Computed values

Task: estimate the PBEsol result for Be$_{2}$SnSiAs$_{4}$ (space group I-4, #82).
Answer: bulk modulus B$_{0}$ 74 GPa

Task: estimate the PBEsol result for Y6In5Ga (space group Cmmm).
Answer: bulk modulus B$_{0}$ 65 GPa